Simulation summary

sulvanite Cu3NbTe4 (P-43m); DFT (r2SCAN); formation enthalpy: -0.4 eV per atom
hexagonal YCuSb (P6₃/mmc, hexagonal); DFT (r2SCAN); formation enthalpy: -0.9 eV per atom
cubic zinc indium selenide (Fd3̄m, cubic); r2SCAN+rVV10; formation enthalpy: -0.7 eV per atom
monoclinic Sr₁₂O₁₁ (P2/m, monoclinic); DFT (r2SCAN); formation enthalpy: -2.8 eV per atom
monoclinic CsC₈Bi₃ (P2₁/m, monoclinic); r2SCAN+rVV10; formation enthalpy: 0.0 eV per atom
Mg3In28CrN32 (P3m1); DFT (r2SCAN); formation enthalpy: -0.2 eV per atom
monoclinic indium disilicate (P2₁/c, monoclinic); hybrid DFT (HSE06); formation enthalpy: -2.4 eV per atom
tetragonal Sc₅Pd₉ZnSn₄ (I4̄, tetragonal); DFT (r2SCAN); formation enthalpy: -0.9 eV per atom